Formula; Symmetry; System; measured; Theory; Remark; Formation enthalpy [eV/atom]
Mg2MnS3; I-4m2, no. 119; -; -; MACE-MPA-0 (machine-learned potential); -; -1.14
LuLaTl2S4; C2/m, no. 12; -; -; PBE; -; -1.49
Cs2MnNiI6; P-3m1; -; -; PBE; -; -0.92
MoSnSe4; P2/m, no. 10; -; -; PET-MAD-S 1.6 (machine-learned potential); doubtful: it includes the strain energy of another functional's geometry; -0.39
Ru6GeAs; R-3m, no. 166; -; -; PW91; doubtful: it includes the strain energy of another functional's geometry; 0.21
EuPd2Sn2; P4/nmm; -; -; PBEsol; -; -0.77
ordered W0.5Mo0.5N; Cm, no. 8; -; -; r2SCAN; -; -0.40
Nb3TaC2N2; R-3m, no. 166; -; -; LDA; doubtful: it includes the strain energy of another functional's geometry; -1.15
Al3Ga2InAs6; Cm, no. 8; -; -; PBE; doubtful: it includes the strain energy of another functional's geometry; -0.38
rock-salt VO; Fm-3m; -; formation enthalpy = -100 kcal/mol (298 K); r2SCAN; "not the ground state; doubtful"; -1.66
Ni2BaN2O8; R-3, no. 148; -; -; PW91; doubtful: it includes the strain energy of another functional's geometry; -0.74
In2Mn3Re3C2; P4mm, no. 99; -; -; PBEsol; not the ground state; 0.22
FeCo2Pd; P4mm; -; -; r2SCAN; doubtful: it includes the strain energy of another functional's geometry; -0.03
Mg3Ge; P63/m, no. 176; -; -; PBE; doubtful: it includes the strain energy of another functional's geometry; -0.07
InBN2; R3m; -; -; LDA; doubtful: it includes the strain energy of another functional's geometry; -0.17
CaBi2SnO6; R-3; -; -; SevenNet-l3i5 (machine-learned potential); -; -1.72
Pt2IrMo3Si3; P3m1, no. 156; -; -; rSCAN; doubtful: it includes the strain energy of another functional's geometry; -0.19
LuY2LaO6; Pm, no. 6; -; -; r2SCAN; doubtful: it includes the strain energy of another functional's geometry; -3.76
SrFe2Sn9; P6/mmm; -; -; PBE; -; 0.00
ordered NiGe0.5Si0.5; P21/m, no. 11; -; -; r²SCAN+rVV10; -; -0.38
ZrTiSi2O8; I-4m2, no. 119; -; -; LDA; doubtful: it includes the strain energy of another functional's geometry; -3.38
Nb4Na2O11; C2/m, no. 12; -; -; SevenNet-0+D3(BJ) (machine-learned potential); -; -2.48
Pb5C4Ge; P3m1, no. 156; -; -; rVV10; -; 1.27
ZrMoSe4; -; isolated sheet; -; r2SCAN; doubtful: it includes the strain energy of another functional's geometry; -0.95